Computed values

r²SCAN + one-dimensional multiphonon theory with HSE06 coupling run on 3C-SiC in F-43m, ruthenium dopant on a silicon site, N↑ − N↓ equivalent to 1 μB at q = +1 and 0 μB at q = 0 (remark: other routes probably dominate; such values missed their lab check badly, and real capture can be far faster) finished: direct NMP hole capture cross section, 300 K, charge state 0 = 2.8e-22 cm²
r²SCAN + one-dimensional multiphonon theory with HSE06 coupling run on diamond cubic Si, pair made of carbon at an interstitial site and bismuth at a substitutional site, N↑ − N↓ equivalent to 1 μB at q = 0 and 0 μB at q = -1 (remark: from an extrapolated curve; other routes probably dominate; such values missed their lab check badly, and real capture can be far faster) finished: direct NMP hole capture cross section, 300 K, charge state -1 = 1.9e-21 cm²
DD-r²SCAN + one-dimensional multiphonon theory with HSE06 coupling run on monoclinic Ga2O3, pair made of a vacancy on the gallium sublattice and a calcium dopant on a gallium site, Ga sites with 4 O ligands, mean bond length 1.84 Å, and 6 O ligands, mean bond length 2.00 Å, net spin moment 0 μB when the charge is -2 and 1 μB when it is -3, metastable geometry at charge -2 (remark: one charge is never the lowest (negative U); may be a broken-symmetry spin state; the pair isn't bound at some charges; an unsure charge correction; the host also self-traps holes; from an extrapolated curve; other routes probably dominate; such values missed their lab check badly, and real capture can be far faster) finished: direct NMP hole capture cross section, 300 K, charge state -3 = 3.4e-16 cm²
HSE06 + one-dimensional multiphonon theory run on alpha-GaN, pair made of the nitrogen self-interstitial and a scandium dopant on a gallium site, N↑ − N↓ equivalent to 1 μB at q = +2 and 2 μB at q = +1 (remark: the carrier changes its orbital on the way; from an extrapolated curve; such values missed their lab check badly, and real capture can be far faster) finished: direct NMP hole capture cross section, 300 K, charge state +1 = 7.6e-18 cm², direct NMP hole capture cross section, 150 K, charge state +1 = 4.7e-19 cm², direct NMP hole capture cross section, 450 K, charge state +1 = 3.8e-17 cm², direct multiphonon hole capture coefficient at 300 K for the defect in charge state +1 = 7.7e-11 cm³/s, thermal activation energy of σp near 300 K, hole capture by the defect in charge state +1 = 0.11 eV
HISS + one-dimensional multiphonon theory with HSE06 coupling run on bixbyite In2O3 in Ia-3, pair made of a vacancy on the indium sublattice and a tin dopant on an indium site, first In site 6-coordinate by O, mean 2.18 Å, second In site 6-coordinate by O, mean 2.19 Å, spin-only moments 2 μB (charge +2) and 1 μB (charge +1) (remark: the host also self-traps holes; the repulsion is overstated; such values missed their lab check badly, and real capture can be far faster) finished: direct NMP hole capture cross section, 300 K, charge state +1 = 3.5e-20 cm²
r²SCAN + one-dimensional multiphonon theory with HSE06 coupling run on InGaZnO4 in P2/m, pair made of a vacancy on the gallium sublattice and a tungsten dopant on an indium site, cations ordered, In site, first shell of 6 O with mean distance 2.19 Å, m_tot = 2 μB at q = +2 and 1 μB at q = +1 (remark: one charge would lose its carrier to a band; such values missed their lab check badly, and real capture can be far faster) finished: direct NMP hole capture cross section, 300 K, charge state +1 = 3.1e-21 cm²
r²SCAN + one-dimensional multiphonon theory with HSE06 coupling run on ZrSiO4 in I41/amd, vacancy on the zirconium sublattice, net magnetization 0 μB (q = 0), 1 μB (q = -1), metastable geometry for q = -1 (remark: the spin is unsure; a lower electronic state was found; one charge is never the lowest (negative U); the carrier changes its orbital on the way; near or past the s-wave limit, so it only shows fast capture; such values missed their lab check badly, and real capture can be far faster) finished: direct NMP hole capture cross section, 300 K, charge state -1 = 2.5e-13 cm²
r²SCAN + one-dimensional multiphonon theory with HSE06 coupling run on wurtzite AlN in P63mc, Be on Al's site next to a vacancy of N, net spin 1 μB at charge +1 and 0 μB at charge 0 (remark: other routes probably dominate; such values missed their lab check badly, and real capture can be far faster) finished: electron trapping cross-section at 300 K, direct multiphonon mechanism, trap charge +1 before capture = 3.6e-24 cm²